[HSE06 ΔSCF on r2SCAN+rVV10 geometries] hydroxylated (001) face of monoclinic-phase HfO2 bearing 7.6 bridging OH groups per square nanometer, surface Hf atom (bonded to 6 O, and to O of the adsorbate; 1.1 Å below the adsorbate-free surface's top heavy atom) beside intact adsorbed H2O2, at a coverage of 0.95/nm² (remark: its lab check passed, but had no case like this; less sure for a transition metal in a compound): EB(Hf 4f7/2) − EB(substrate Hf 4f7/2) = 0.01 eV
[RPBE ΔSCF on r2SCAN+rVV10 geometries] TiN(111) with NH adsorbed at 100% of the lattice positions that the next N atoms would occupy, Hf atom (bonded to 4 I, and to 3 N of the surface) of intact adsorbed HfI4, at a coverage of 1.08/nm² (remark: not checked against measurements; an idealized termination; less sure for a transition metal in a compound): work-function-corrected Hf 4f7/2 binding energy shift vs. Hf with 4 bonded I neighbours in HfI4 vapour (Φ of the adsorbate-free surface added) = -4.24 eV
[PBEsol ΔSCF on r2SCAN+rVV10 geometries] amorphous Si2N2O with 1.7 NH2, 3.4 OH and 3.4 NH per nm², Hf atom (bonded to 4 F, and to 2 N of the surface) of intact adsorbed HfF4, coverage 0.85 per nm² (remark: not checked against measurements; one small patch, and a learned potential made the glass; the surface is metastable, as it has a lower form; less sure for a transition metal in a compound): Hf 4f7/2 chemical shift referenced to the hafnium atom bonded to 4 F in the free HfF4 molecule = -3.01 eV
[HSE06 ΔSCF on r2SCAN+rVV10 geometries] Ge(100)-(2×1), with one OH and one H on each dimer, and every OH on the same side of the row, Hf atom (in C11H24HfN3; bonded to 3 N and 5 C, and to O of the surface) of reacted HfCp(NMe2)3 (turned into C11H24HfN3 (with H from the slab, on O)), coverage 0.78 per nm² (remark: not checked against measurements; other products may be lower; less sure for a transition metal in a compound): core-level shift (CLS) of Hf 4f7/2 referenced to Hf with 3 N and 5 C bonded neighbors in the isolated HfCp(NMe2)3 molecule = -0.27 eV
[HSE06 ΔSCF on r2SCAN+rVV10 geometries] α-cristobalite SiO2(101) slab with single (Q3) silanols at a coverage of 4.9 nm⁻², Hf atom (in C8H21HfN2S; bonded to 2 N and S, and to 2 O of the surface) of the adsorbed product of the step O-Hf(NEt2)3* + H2S → O-Hf(NEt2)2(SH)* + HNEt2 (earlier: Hf(NEt2)4 binds at O-H and loses NEt2 as HNEt2), at a coverage of 0.61/nm² (remark: not checked against measurements; the product may have lower forms; less sure for a transition metal in a compound): core-level Hf 4f7/2 binding-energy shift (relative to Hf bonded to 4 N in gaseous Hf(NEt2)4) = 0.93 eV
[r2SCAN ΔSCF on r2SCAN+rVV10 geometries] hydroxylated (-111) face of monoclinic-phase ZrO2 bearing 4.5 bridging OH groups per square nanometer, Hf atom (in C4H13HfN2O; bonded to 2 N and O, and to 2 O of the surface) of the adsorbed product of the step O-Hf(NMe2)3* + H2O → O-Hf(NMe2)2(OH)* + HNMe2 (earlier: Hf(NMe2)4 binds at O-H and loses NMe2 as HNMe2), at a coverage of 0.75/nm² (remark: not checked against measurements; the product may have lower forms; less sure for a transition metal in a compound): BE(Hf 4f7/2) − BE(Hf 4f7/2, Hf bonded to 4 N in gaseous Hf(NMe2)4) = 0.16 eV, initial-state component of the Hf 4f7/2 CLS relative to Hf bonded to 4 N in gaseous TDMAH = 0.94 eV, ΔEFS, final-state Hf 4f7/2 shift relative to Hf with 4 N neighbors in free Hf[N(CH3)2]4 = -0.78 eV
[r2SCAN ΔSCF on r2SCAN+rVV10 geometries] (2×2)-O/Ru(0001) (0.25 ML, hcp hollow), Hf atom (bonded to 4 O, and to O of the surface) of intact adsorbed Hf(OtBu)4, at a coverage of 0.57/nm² (remark: not checked against measurements; a bond of the surface opens; less sure for a transition metal in a compound): core-level Hf 4f7/2 binding-energy shift (relative to Hf bonded to 4 O in gaseous Hf(OtBu)4, after adding the adsorbate-free surface's work function) = -0.08 eV, initial-state part of the Hf 4f7/2 shift (relative to Hf bonded to 4 O in gaseous Hf(OtBu)4, after adding the adsorbate-free surface's work function) = 2.00 eV, final-state (screening) part of the Hf 4f7/2 shift (relative to Hf bonded to 4 O in gaseous Hf(OtBu)4, after adding the adsorbate-free surface's work function) = -2.08 eV
[r2SCAN ΔSCF on r2SCAN+rVV10 geometries] clean AlN(10-10) surface, Hf atom (bonded to 4 N, and to 2 N of the surface) of intact adsorbed Hf(NMe2)4, at a coverage of 0.59/nm² (remark: not checked against measurements; partly dissociated, with a bond stretched by over 18%; less sure for a transition metal in a compound): BE(Hf 4f7/2) − BE(Hf 4f7/2, Hf bonded to 4 N in gaseous Hf(NMe2)4) = 1.31 eV, initial-state component of the Hf 4f7/2 CLS relative to Hf bonded to 4 N in gaseous TDMAH = 2.55 eV, ΔEFS, final-state Hf 4f7/2 shift relative to Hf with 4 N neighbors in free Hf[N(CH3)2]4 = -1.24 eV
[r2SCAN ΔSCF on r2SCAN+rVV10 geometries] amorphous Ta2O5 surface at a coverage of 4.7 OH per nm², Hf atom (in C7H12HfNO; bonded to N, O and 5 C, and to 2 O of the surface) of the adsorbed product of the step O-Hf(C5H5)(NMe2)2* + H2O → O-Hf(C5H5)(NMe2)(OH)* + HNMe2 (earlier: HfCp(NMe2)3 binds at O-H and loses NMe2 as HNMe2), at a coverage of 0.79/nm² (remark: not checked against measurements; one small patch, and a learned potential made the glass; the surface is metastable, as it has a lower form; the product may have lower forms; less sure for a transition metal in a compound): core-level shift (CLS) of Hf 4f7/2 referenced to Hf with 3 N and 5 C bonded neighbors in the isolated HfCp(NMe2)3 molecule = 0.66 eV, initial-state part of the Hf 4f7/2 shift (relative to Hf bonded to 3 N and 5 C in gaseous HfCp(NMe2)3) = 1.49 eV, final-state (screening) part of the Hf 4f7/2 shift (relative to Hf bonded to 3 N and 5 C in gaseous HfCp(NMe2)3) = -0.83 eV
[HSE06 ΔSCF on r2SCAN+rVV10 geometries] bare β-Ga2O3 (010) surface, Hf atom (bonded to 3 N and C, and to 2 O of the surface) of intact adsorbed HfCp(NMe2)3, at a coverage of 0.73/nm² (remark: not checked against measurements; the surface is metastable, as it has a lower form; partly dissociated, with a bond stretched by over 18%; a bond of the surface opens; less sure for a transition metal in a compound): core-level shift (CLS) of Hf 4f7/2 referenced to Hf with 3 N and 5 C bonded neighbors in the isolated HfCp(NMe2)3 molecule = 2.14 eV
[r2SCAN ΔSCF on r2SCAN+rVV10 geometries] Si0.5Ge0.5(100) with Si–OH and Ge–H on every dimer, alternating sides along the dimer row, Hf atom (bonded to 4 Cl, and to O of the surface) of intact adsorbed HfCl4, at a coverage of 0.82/nm² (remark: not checked against measurements; one random arrangement of the alloy; less sure, as electrons probably drifted into a level that the hole pulls down; less sure for a transition metal in a compound): Hf 4f7/2 chemical shift referenced to the hafnium atom bonded to 4 Cl in the free HfCl4 molecule = -1.99 eV, final-state relaxation contribution to the Hf 4f7/2 chemical shift from hafnium bonded to 4 chlorine atoms in the free HfCl4 molecule = -1.48 eV